MACE-MPA-0 (machine-learned potential) predicts that the titanium niobium germanide TiNbGe4 (F222) (remark: without LO-TO splitting) has a highest phonon wavenumber at q = 0 (without LO–TO splitting) of 278 cm-1.